When the Zr-Nb pair (Zr(Hf)–Nb(Hf)) in baddeleyite-type HfO₂ (charge 0, spin 1/2, about C1 symmetry, nucleus: Nb with 7 O at 2.00 to 2.26 Å, part of the defect and with the most spin) is calculated with HSE06 (remark: transition-metal guests' couplings missed their lab check; much of the isotropic part may be the PAW potential's error; the PAW potential put a test molecule's isotropic part far off; the orbital term is left out, and may be large), the ⁹³Nb principal hyperfine coupling constant of smallest magnitude is -34.0 MHz, the intermediate-magnitude principal value of the ⁹³Nb hyperfine tensor is -304 MHz, the largest-magnitude principal value of the ⁹³Nb hyperfine tensor is -412 MHz and the A_iso,core(⁹³Nb) is -49.7 MHz.

We ran HSE06 on the Zn-Nb pair (Zn(Sn)–Nb(Sn)) in rutile SnO₂ (#136) (charge +1, spin 1, about C1 symmetry, nucleus: Nb with 6 O at 1.83 to 2.10 Å, part of the defect, 4.89 Å from the atom with the most spin) (remark: transition-metal guests' couplings missed their lab check) and found that its ⁹³Nb principal hyperfine coupling constant of smallest magnitude is -0.09 MHz, its intermediate-magnitude principal value of the ⁹³Nb hyperfine tensor is 0.18 MHz, its largest-magnitude principal value of the ⁹³Nb hyperfine tensor is -0.25 MHz and its A_iso,core(⁹³Nb) is 0.05 MHz.

We ran HSE06 on the Sr-Nb pair (Sr(Zr)–Nb(Zr)) in monoclinic ZrO₂ (#14) (charge 0, spin 1/2, about C1 symmetry, nucleus: Nb with 7 O at 1.83 to 2.30 Å, part of the defect, 3.92 Å from the atom with the most spin) (remark: transition-metal guests' couplings missed their lab check; this charge is never the stable one) and found that its ⁹³Nb principal hyperfine coupling constant of smallest magnitude is 0.21 MHz, its intermediate-magnitude principal value of the ⁹³Nb hyperfine tensor is -0.46 MHz, its largest-magnitude principal value of the ⁹³Nb hyperfine tensor is -0.49 MHz and its A_iso,core(⁹³Nb) is 0.02 MHz.